DFT results

[PBEsol] Fe2CoGe in F-43m: density of electronic states g(E) within roughly 0.4 eV on either side of the Fermi level = 0.631 states/eV per atom, spin polarization ratio near the Fermi energy = -4.09 %, maximum spin magnetic moment on a single atom = 2.670 μ_B
[AM05] monoclinic CuAg3Hf2P4 (copper silver hafnium phosphide) in Cm: density of electronic states g(E) within roughly 0.4 eV on either side of the Fermi level = 0.159 states/eV per atom
[r2SCAN+D3(BJ)-ATM] trigonal Ti10Ga6N (titanium gallium nitride) in P-31m: density of electronic states g(E) within roughly 0.4 eV on either side of the Fermi level = 0.833 states/eV per atom
[HSE06] Ti3Ni4 in R-3, Bi substituting for Ti, 1 in 12 (remark: doubtful: the cells may differ in a second way, such as a distortion that only some of them made, so their differences needn't come from the stated change): density of electronic states g(E) within roughly 0.4 eV on either side of the Fermi level = 0.419 states/eV per atom